First-principles data

Crystal	Space group	Case	Method	Calculated energy gap [eV]	expt.
LuSc2In2N5	Imm2	-	HSE06	2.31	-
YSc3Al4Ge4	Cm	-	r2SCAN	0.00	-
L12 FePd3	Pm-3m	-	rVV10	0.00	band gap 0 eV (a metal, no gap)
monoclinic AlZn2AgS3O	Cm	-	HSE06	2.30	-
monoclinic TlSbF4	C2	(001) biaxial strain, ε = -1%	HSE06	5.45	-
ZrTaC2	R-3m	-	r2SCAN+SOC	0.00	-
Ga7As6Sb	I-4m2	-	HISS	1.37	-
tetragonal Al2SbBi	P-4m2	-	LDA	0.67	-